Simulation summary

Q: What does rev-vdW-DF2 give for solid C10H24Cl2GeN6 (SMILES CN(C)C(=[N][Ge]([Cl])([Cl])[N]=C(N(C)C)N(C)C)N(C)C) (molecular solid, space group: P21/c, formula units per primitive cell: 4)?
A: The average Ge–Cl bond length is 2.250 angstrom, the average Ge–N bond length is 1.792 angstrom, the nearest N–H distance between neighboring molecules is 2.44 angstrom, the nearest Ge–H distance between neighboring molecules is 3.19 angstrom and the nearest Cl–H distance between neighboring molecules is 2.75 angstrom.